ZB GaAs, Sb_Ga
functional: r2SCAN with HSE06 band edges
no-phonon line energy for electron trapping by the defect in charge state +2: 0.70 eV